With r²SCAN, we obtain for CaY₄AgAlBi (Fmmm, no. 69) a G-modulus of 29 GPa and a Young modulus of 73 GPa.